Crystal; System; Method; Remark; Isotropic hyperfine parameter a(⁶⁹Ga) [MHz]; Axial hyperfine coupling constant b of ⁶⁹Ga (with A∥ = a + 2b) [MHz]
GaN; F-on-N substitution neighboring a Fe-on-Ga substitution, charge +2, spin 5/2, about Cs symmetry, nucleus: Ga with 4 N at 1.93 to 1.96 Å, 3.2 Å from the atom with the most spin, mean of 2 alike, the higher in isotropic coupling's size of 2 such; r²SCAN on HSE06 geometries; "the isotropic part lacks core polarization; in a test radical the isotropic part was over 25% off the all-electron value"; 8.30; 1.43